First-principles data

Calculations on ordered ZnTe0.25S0.75 (space group P-43m) with DFT (r2SCAN) yield a highest phonon frequency at q = 0 for the cell used in the calculation of 291.5 cm-1 and a mixing energy relative to ZnTe and ZnS in the F-43m structure of 55.35 meV atom⁻¹.
With DFT (PBEsol), we obtain for GaO3Sc (space group R3c) a highest phonon frequency at q = 0 for the cell used in the calculation of 642.8 cm-1 and a mixing energy relative to Sc2O3 and Ga2O3 in the R-3c structure of 29.24 meV atom⁻¹.
Calculations on MgZn3SnSiO8 (space group R3m) with DFT (r2SCAN) yield a highest phonon frequency at q = 0 for the cell used in the calculation of 783.5 cm-1 and a mixing energy relative to Mg4SnSiO8 and Zn4SnSiO8 in the F-43m structure of -2.329 meV atom⁻¹.
With GFN1-xTB (tight binding), we obtain for InN (space group F-43m) a highest phonon frequency at q = 0 for the cell used in the calculation of 425.5 cm-1.
Calculations on ellisite (AsS3Tl3) (space group R3m) with DFT (PBEsol) yield a highest phonon frequency at q = 0 for the cell used in the calculation of 343.0 cm-1.
With DFT (PBE), we obtain for wurtzite ZnO (space group P63mc) a highest phonon frequency at q = 0 for the cell used in the calculation of 509.9 cm-1.
Calculations on W2TeCrO12 (space group Pm) with PET-MAD-S 1.6 (machine-learned potential) yield a highest phonon frequency at q = 0 for the cell used in the calculation of 1046 cm-1.
Calculations on B1 MgO with DFT (PBE) yield a highest phonon frequency at q = 0 for the cell used in the calculation of 524.7 cm-1.
Calculations on OS3Zn4 (space group P-43m) with DFT-LDA yield a highest phonon frequency at q = 0 for the cell used in the calculation of 429.1 cm-1.
With MACE-MPA-0 (machine-learned potential), we obtain for SrPbRuFeO6 (space group F-43m) a highest phonon frequency at q = 0 for the cell used in the calculation of 696.0 cm-1.
Calculations on ordered AlSb0.5As0.5 (space group P3m1) with PET-MAD-S 1.6 (machine-learned potential) yield a highest phonon frequency at q = 0 for the cell used in the calculation of 350.6 cm-1.
Calculations on ordered Sc0.6Al0.2In0.2N (space group Imm2) with PET-OMat-S (machine-learned potential) yield a highest phonon frequency at q = 0 for the cell used in the calculation of 661.9 cm-1 and a mixing energy relative to Sc3In2N5 and Sc3Al2N5 in the Immm structure of 36.14 meV atom⁻¹.
With DFT-LDA, we obtain for La3LuN4 (space group Pm-3m) a highest phonon frequency at q = 0 for the cell used in the calculation of 290.8 cm-1.
Calculations on ordered Si0.375Ge0.625 (space group P-43m) with DFT (PBE) yield a highest phonon frequency at q = 0 for the cell used in the calculation of 393.8 cm-1.
With DFT-LDA, we obtain for BiSbSr4 (space group I4mm) a highest phonon frequency at q = 0 for the cell used in the calculation of 141.2 cm-1.
With DFT (r2SCAN), we obtain for ordered SrHf0.25Ti0.25Zr0.5O3 (space group P4/m) a highest phonon frequency at q = 0 for the cell used in the calculation of 835.0 cm-1.
Calculations on smithsonite (CO3Zn) (space group R-3c) with DFT (r2SCAN) yield a highest phonon frequency at q = 0 for the cell used in the calculation of 1417 cm-1.
Calculations on chalcopyrite CdSiAs2 (space group I-42d) with DFT (PBEsol) yield a highest phonon frequency at q = 0 for the cell used in the calculation of 380.3 cm-1.
With DFT (PBEsol), we obtain for GeMgO6Ti2 (space group R3) a highest phonon frequency at q = 0 for the cell used in the calculation of 695.3 cm-1.
Calculations on 3C-CSi with DFT-LDA yield a highest phonon frequency at q = 0 for the cell used in the calculation of 834.2 cm-1.
Calculations on a two-dimensional crystal of HfSe3 with DFT (PBEsol) yield a highest phonon frequency at q = 0 for the cell used in the calculation of 267.8 cm-1.
With MACE-MPA-0 (machine-learned potential), we obtain for ordered ZrSn0.5Ge0.5SiN4 (space group Pm) a highest phonon frequency at q = 0 for the cell used in the calculation of 762.1 cm-1.
With MACE-MPA-0 (machine-learned potential), we obtain for Pb4Hf2TiSnO12 (space group Imm2) a highest phonon frequency at q = 0 for the cell used in the calculation of 783.9 cm-1 and a mixing energy relative to Pb2HfTiO6 and Pb2HfSnO6 in the Amm2 structure of -1.384 meV atom⁻¹.
Calculations on ordered Al0.6Ga0.4P (space group I-4m2) with DFT (PBE) yield a highest phonon frequency at q = 0 for the cell used in the calculation of 464.0 cm-1.
With PBE+D3, we obtain for BrK2PPb (space group Cmmm) (remark: doubtful: the k-mesh, or the interpolation on it, may be too coarse) a highest phonon frequency at q = 0 for the cell used in the calculation of 246.7 cm-1.
With DFT (r2SCAN), we obtain for ordered Na0.25Li0.75H2OCl (space group C2/m) a highest phonon frequency at q = 0 for the cell used in the calculation of 3535 cm-1 and a mixing energy relative to LiH2OCl and NaH2OCl in the Cmcm structure of 2.242 meV atom⁻¹.
Calculations on ordered Si0.5Ge0.5 (space group Cmc21) with PET-OMat-S (machine-learned potential) yield a highest phonon frequency at q = 0 for the cell used in the calculation of 397.5 cm-1 and a ΔH_mix from the P63/mmc end members Ge and Si of 26.42 meV atom⁻¹.
With PET-OMat-S (machine-learned potential), we obtain for ordered Na0.75Li0.25Cl (space group Pm-3m) a highest phonon frequency at q = 0 for the cell used in the calculation of 195.5 cm-1.
Calculations on ordered Ba1.5Sr0.5H3NSe6 (space group P-6) with DFT (PBE) yield a highest phonon frequency at q = 0 for the cell used in the calculation of 2259 cm-1.
Calculations on GeHf2O8Ti (space group P2) with DFT (PBEsol) yield a highest phonon frequency at q = 0 for the cell used in the calculation of 820.1 cm-1 and a mixing energy relative to HfTiO4 and HfGeO4 in the P2/c structure of -4.223 meV atom⁻¹.
Calculations on NaLiBa2Ca4N2 (space group Amm2) with PET-OMAD-S (machine-learned potential) yield a highest phonon frequency at q = 0 for the cell used in the calculation of 504.3 cm-1 and a mixing energy relative to NaLiBa6N2 and NaLiCa6N2 in the P-6m2 structure of 8.980 meV atom⁻¹.
Calculations on ordered PtAl0.25Ga1.75 (space group P-43m) with DFT (r2SCAN) yield a highest phonon frequency at q = 0 for the cell used in the calculation of 273.1 cm-1 and a mixing energy relative to PtGa2 and PtAl2 in the Fm-3m structure of -3.719 meV atom⁻¹.